Q: What does r2SCAN give for tetragonal RbAgF3 (I4/mcm, tetragonal)?
A: The field gradient Vzz (Rb) is -0.05 ×10²¹ V/m², the field gradient's asymmetry (Rb) is 0.00, the quadrupole coupling size (Rb) is 0.172 MHz, the highest NQR line (Rb) is 0.086 MHz, the field gradient Vzz (Ag) is -4.82 ×10²¹ V/m² and the field gradient's asymmetry (Ag) is 0.60.

Q: What does r2SCAN give for Ca2Au4ZnSi3 (P-4m2)?
A: The colour CIELAB (L*) is 78, the colour CIELAB (a*) is 1, the colour CIELAB (b*) is 1 and the colour CIELAB (C*) is 2.

Q: What does r2SCAN give for orthorhombic ScPdPtAg (Pmmm, orthorhombic)?
A: The quadrupole coupling size (Pd) is 119 MHz, the highest NQR line (Pd) is 33.5 MHz, the field gradient Vzz (Ag) is -6.12 ×10²¹ V/m² and the field gradient's asymmetry (Ag) is 0.55.

Task: estimate the r²SCAN+rVV10 result for orthorhombic Rb2GaBS4 (Fddd, orthorhombic).
Answer: quadrupole coupling size (Ga) 13.0 MHz, highest NQR line (Ga) 6.52 MHz, field gradient Vzz (B) -0.02 ×10²¹ V/m², field gradient's asymmetry (B) 1, quadrupole coupling size (B) 0.020 MHz and highest NQR line (B) 0.012 MHz

Q: What does r2SCAN give for tetragonal Ni2FeSi (P4/mmm, tetragonal)?
A: The net magnetic moment is 0.0 μB/atom.

Task: estimate the r2SCAN result for tetragonal LiLa2CuO2S2 (P-4m2, tetragonal).
Answer: distance to the next valence band 0.00 eV

Task: estimate the r²SCAN+rVV10 result for monoclinic C7H5N4Tl (C2/c, monoclinic).
Answer: electron mass within layers 3.0 m_e, electron density of states mass 4.2 m_e, effective density of conduction states at 300 K 2.1e+20 per cm³, distance to the next conduction band 0.00 eV, hole mass 2.2 m_e and hole mass within layers 1.5 m_e

Q: What does r2SCAN give for HfNb2Ru5B2 (Cmmm)?
A: The unscreened plasma energy of free electrons is 2.43 eV, the least unscreened plasma energy over polarisations is 1.72 eV, the lowest plasmon is 22.88 eV, the sunlight absorbed by an opaque piece is 45 %, the daylight through a 10 nm film is 12 % and the width of hyperbolic range is 0.00 eV.

Task: estimate the r²SCAN+rVV10 result for monoclinic In3BiTe (P21/m, monoclinic).
Answer: mean Bader charge (In) 0.38 e, mean Bader charge (Bi) -0.39 e and mean Bader charge (Te) -0.75 e

Q: What does r²SCAN+U give for monoclinic LiVO2 (C2/m, monoclinic)?
A: The elastic constant (C11) is 266 GPa, the elastic constant (C12) is 67.1 GPa, the elastic constant (C13) is 57.2 GPa, the elastic constant (C22) is 347 GPa, the elastic constant (C23) is 46.2 GPa and the elastic constant (C33) is 229 GPa.

Q: What does r²SCAN+U give for LiMnBO3 (P-6)?
A: The distance to the next valence band of its spin is 0.00 eV.

Q: What does r2SCAN give for rhombohedral Mg2BiN (R-3m, rhombohedral)?
A: The mean Bader charge (Mg) is 1.66 e, the mean Bader charge (Bi) is -0.83 e and the mean Bader charge (N) is -2.50 e.